DFT results

| compound | symmetry | case | functional | result |
|---|---|---|---|---|
| monoclinic benzene (C6H6) | P21/c | biaxial ε_∥ = +3%, (001) plane | SCC-DFTB+LJ (tight binding) | calculated band gap 5.32 eV |
| tetragonal B7N4P3 | I-4m2 | +3% axial strain along [100] at fixed cross-section | PET-MAD-S 1.6 (machine-learned potential) | energy relative to the unstrained cell 10.93 meV/atom; uniaxial stress, positive in tension 13.97 GPa |